Calculations on HfNb2Pd (P4mm, no. 99) with r2SCAN yield a mean atomic volume of 18 Å3/atom.

Calculations on Sr3Zn9Ga2 (Immm, no. 71) with r2SCAN yield a plasma energy of 4.36 eV, a Fermi-surface rms average of vF of 6.03 ×10⁵ m/s, an interconnect figure of merit ρλ of 17.2 ×10⁻¹⁶ Ω m², a minimum plasma energy ħω_p of 3.85 eV, a max. plasma freq. of 4.93 eV and a ρλ along the most favorable axis of 13.1 ×10⁻¹⁶ Ω m².

With r2SCAN+rVV10, we obtain for C4H2CsN3O4 (P21/c) a N–H nearest-neighbor distance of 1.04 Å, an O–H nearest-neighbor distance of 1.05 Å, a C–O nearest-neighbor distance of 1.22 Å, a shortest N–N distance of 1.31 Å, a C–N nearest-neighbor distance of 1.34 Å and a Cs–O nearest-neighbor distance of 3.04 Å.

With HSE06, we obtain for AuNp(PO4)2 (P-1, no. 2) a theoretical Eg (direct) of 1.41 eV.